When KCuIF (space group P3m1) is calculated with r²SCAN+rVV10, the ab-plane effective electron mass is 0.21 m0 and the effective mass of electrons along the crystallographic c axis is 0.64 m0. When Li2Pd3B (space group P4_332) is calculated with r2SCAN, the unsigned quadrupole coupling constant (QCC) of Pd is 134 MHz, the Pd NQR frequency ν_NQR (highest line) is 36.7 MHz, the principal EFG component Vzz at the B site is -0.63 ×10²¹ V/m², the η of the EFG at B is 0.00, the unsigned quadrupole coupling constant (QCC) of B is 0.616 MHz and the B NQR frequency ν_NQR (highest line) is 0.308 MHz.